DFT results

When the Si_Al-Vac_Al associate in rhombohedral LaAlO3 [R-3c, #167] (charge state -2, C1 symmetry) is calculated with PBEsol at r2SCAN's lattice, the average Si–O bond length over 2 bonds to the defect Si is 1.755 Å.

When the Si_Hf-Si_Hf associate in tetragonal HfSiO4 [I41/amd, #141] (charge state +3, C1 symmetry) is calculated with HSE06 at r2SCAN's lattice (remark: further local modes may be missing), the ⟨d(Si–O)⟩ over 2 neighbours of the defect's second Si atom is 1.597 Å and the interatomic distance d_Si–O averaged over 3 O atoms adjacent to one member of the defect's Si pair is 1.611 Å.